First-principles data

DFT-r2SCAN run on B2 PdAl in Pm-3m (remark: without LO-TO splitting) finished: maximum zone-center phonon frequency (no LO-TO splitting) = 238 cm⁻¹